{"formula": "Pt3PdS8", "sg": "R-3m", "xc": "rev-vdW-DF2", "hole eff. mass (directional harmonic avg.) [m0]": 1.824}
{"formula": "calcium chromate", "sg": "Imma", "xc": "r2SCAN meta-GGA", "hole eff. mass (directional harmonic avg.) [m0]": 2.604, "median energy of optical transitions [eV]": 5.915}
{"formula": "Cs2UO4", "sg": "I4/mmm", "xc": "HSE06+BSE", "remark": "doubtful", "E_b (lowest direct exciton) [eV]": 1.427, "energy of the first bright exciton [eV]": 3.192}
{"formula": "scrutinyite (lead dioxide)", "case": "uniaxial strain ∥ [100]: -1.6%", "xc": "r2SCAN meta-GGA", "strain energy [meV atom⁻¹]": 0.969, "uniaxial tensile stress (negative in compression) [GPa]": -1.332}